Simulation summary

With r2SCAN+rVV10, we obtain for C₈H₉BrF₃NO (P1) a bulk modulus of 13 GPa.

With DFT (r2SCAN), we obtain for Sn₄Au₃MgSr₂ (P-4m2) a field gradient Vzz (Sr) of 3.21 ×10²¹ V/m², a field gradient's asymmetry (Sr) of 0.20, a quadrupole coupling size (Sr) of 23.7 MHz, a highest NQR line (Sr) of 3.94 MHz, a field gradient Vzz (Mg) of -0.94 ×10²¹ V/m² and a field gradient's asymmetry (Mg) of 0.00.

With r2SCAN+rVV10 shifted to the HSE06 gap, we obtain for Fr₂SiS₃ (C2/m) an onset of direct absorption at 1 per μm of 4.32 eV, a computed onset above band gap of 0.34 eV, an onset of direct absorption at 10 per μm of 4.65 eV, a direct absorption at 589 nm of 0.00 per μm and an efficiency of an ideal solar cell 0.5 μm thick by direct absorption of 0.0 %.

Calculations on CaPdBi (Pnma) with DFT (r2SCAN) yield an absorption of a small sphere in water (400 to 700 nm) of 14 μm²/μm³ and an absorption of a small sphere in water (700 to 1350 nm) of 11 μm²/μm³.

With r2SCAN+rVV10, we obtain for AuRuSb₆ (C2/m) a volume of 26 Å³/atom.

Calculations on filled skutterudite Fe₄EuSb₁₂ with DFT (r2SCAN) yield a states at Fermi level with spin-orbit coupling of 0.37 per eV per atom.

Calculations on Al₂W₃Si₄ (C2) with DFT (r2SCAN) yield a formation energy of -0.3 eV/atom.

Calculations on TcCu₂TlCl₈ (P-1) with r2SCAN+rVV10 yield a mean electron effective mass of 7.10 m_e.